DFT results

GdLu2Al5O12 (I41/acd) was studied in r2SCAN+rVV10, where its incompressibility equals 195 GPa.

Within DFT-r2SCAN, Sc6UN8 (Fm-3m) is found to have a mean atomic volume of 12.7 Å^3/atom.